{"formula": "GeSiO4", "sg": "Cmmm", "case": "(010) surface, 12.3 Å film", "xc": "DFT-PBEsol", "surface energy σ [J/m²]": 1.12}
{"formula": "Hf2CN", "sg": "R-3m", "case": "neutral N-on-C antisite, 52-atom cell", "xc": "DFT (r2SCAN)", "DOS within ~0.4 eV of EF [states/eV per atom]": 0.207}